First-principles data

Si: the Si(001) surface with 1 B, 1 P, 1 Si and 1 H added, structure fe3f67; r²SCAN; E_rel (start = 0): -0.39 eV